Simulation summary

Au/Pd(100) system at a strain of −2%, a growth temperature of 380 K and a deposition flux of 0.2 monolayers/s
functional: PBE barriers and bonds in kinetic Monte Carlo
log10 of the islands per cm²: 12.14
seed left bare at 1 ML: 1.46 %

Rh(100) surface at 640 K under an incident Rh flux of 3 ML/s
functional: PBE barriers and bonds in kinetic Monte Carlo
log10 of the islands per cm²: 12.73
seed left bare at 1 ML: 10.3 %

Pd(100) exposed to Ag at a flux of 15 ML/s at 355 K
functional: PBE barriers and bonds in kinetic Monte Carlo
log10 of the islands per cm²: 12.76
seed left bare at 1 ML: 11.5 %

Ag(100) surface at 207 K under an incident Ag flux of 0.001 ML/s
functional: PBE barriers and bonds in kinetic Monte Carlo
log10 of the islands per cm²: 12.76
seed left bare at 1 ML: 9.68 %

Pd on Pd(100) at −2% strain, at 560 K and 5 ML/s
functional: PBE barriers and bonds in kinetic Monte Carlo
log10 of the islands per cm²: 12.32
seed left bare at 1 ML: 4.78 %

Al epilayer grown at 100 monolayers/s on a −2%-strained Al(100) substrate held at 540 K
functional: PBE barriers and bonds in kinetic Monte Carlo
log10 of the islands per cm²: 12.29
seed left bare at 1 ML: 3.92 %